Simulation summary

LaMgPt$_{2}$P$_{2}$ (space group P$\bar{3}$m1) by DFT-r2SCAN => wavelength of the reflectance dip 480 nm, reflectance at the dip minimum 36 %